We ran DFT-PBEsol on InAl3PAs3 (space group Pm) ([001] axis strained uniaxially by -1.6%) and found that its effective mass of electrons is 0.27 m_e.
When Cs2RbYF6 (space group Fm-3m) is calculated with DFT-r2SCAN, the effective mass of electrons is 0.48 m_e.
We ran DFT-r2SCAN on HgBe3S2Se2 (space group Pmm2) (+1% biaxial strain in the (010) plane) and found that its effective mass of electrons is 0.29 m_e.
We ran rVV10 on SbBN2 (space group C2/m) (+2.4% isotropic strain within the (100) plane) (remark: doubtful: the gap is so narrow that the bands may be inverted) and found that its effective mass of electrons is 0.52 m_e.
We ran DFT-r2SCAN on GeSi2O6 (space group C222) ([001] axis strained uniaxially by -0.5%) and found that its effective mass of electrons is 0.54 m_e.
We ran DFT-r2SCAN on In3GaAlN5 (space group R3m) and found that its effective mass of electrons is 0.09 m_e.
When B3N2P (space group Cm) (uniaxial [010] strain of +2.4%, laterally clamped) is calculated with DFT (LDA), the effective mass of electrons is 0.47 m_e.
When Sr3Zr2HfO9 (space group P-3m1) is calculated with DFT-PBE, the effective mass of electrons is 0.51 m_e.
We ran WC on LaScO3 (space group C2/m) (remark: doubtful) and found that its effective mass of electrons is 2.76 m_e.
When perovskite TlMnF3 ([001] axis strained uniaxially by +0.75%) is calculated with DFT-PBE (remark: doubtful), the effective mass of electrons is 0.51 m_e.
When AlB3N2P2 (space group R3m) is calculated with LAK (remark: doubtful), the effective mass of electrons is 0.34 m_e.
When Ga3PAsSb (space group Imm2) is calculated with revPBE+D3(BJ), the effective mass of electrons is 0.05 m_e.
When GeHf2O6 (space group C2) is calculated with DFT-PBE, the effective mass of electrons is 0.58 m_e.
We ran DFT (LDA) on GaLu3O6 (space group R3) and found that its effective mass of electrons is 0.37 m_e.
When Cs4BiTaBr12 (space group P-3m1) is calculated with DFT-PBE (remark: doubtful), the effective mass of electrons is 2.79 m_e.
When Sc4InN5 (space group R-3m) is calculated with DFT-PBE, the effective mass of electrons is 0.39 m_e.
When La2PbS4 (space group I-42d) (uniaxial [110] strain of +3%, laterally clamped) is calculated with DFT-PBE (remark: doubtful), the effective mass of electrons is 0.56 m_e.
When a sheet of HfZrSeS3O2 (-1% biaxial strain in its plane) is calculated with DFT-PBEsol, the effective mass of electrons is 0.82 m_e.
When Bi2O2ICl (space group Pmn21) is calculated with r2SCAN+D3(BJ), the effective mass of electrons is 0.55 m_e.
When a sheet of MoW3Te8 is calculated with DFT-PBE, the effective mass of electrons is 0.46 m_e.
We ran SCAN on BeS2 (space group Cccm) and found that its effective mass of electrons is 0.31 m_e.
When a sheet of PbSe (uniaxial strain of +1% in the sheet plane, transverse to the shortest primitive vector) is calculated with DFT (LDA), the effective mass of electrons is 0.11 m_e.
We ran DFT-PBE on PbWO4 (space group I41/amd) and found that its effective mass of electrons is 0.92 m_e.
When Li6HgO4 (space group P42/nmc) is calculated with LDA (VWN), the effective mass of electrons is 0.54 m_e.